Computed values

| compound | space group | case | measured | theory | calculated minimum vertical band gap [eV] |
|---|---|---|---|---|---|
| SrSeO4 | I41/a | -2.25% biaxial strain in the (001) plane | - | B1WC | 5.670 |
| cubic Ca$_6$ZrS$_8$ | Fm$\bar{3}$m, cubic | - | - | DFT-r2SCAN | 2.470 |
| CsK2Sb | Fm-3m | -1% biaxial strain in the (001) plane | unstrained CsK2Sb (Fm-3m): band gap = 1.0 eV | DFT-HSE06 | 1.632 |
| trigonal Li$_2$PbSe$_2$ | P$\bar{3}$m1, trigonal | - | - | DFT-PBEsol | 1.422 |
| tetragonal TiSiC$_2$ | P$\bar{4}$m2, tetragonal | - | - | r2SCANh | 1.503 |
| rhombohedral CaY$_2$SnO$_6$ | R3, rhombohedral | - | - | DFT-HSE06 | 5.479 |
| monoclinic Au$_3$SiF$_7$ | Cm, monoclinic | - | - | GW (G0W0@r2SCAN) | 2.889 |
| rhombohedral ordered InSbS$_{1.5}$Se$_{1.5}$ | R3m, rhombohedral | +2% biaxial strain in the (0001) plane | - | DSH | 1.445 |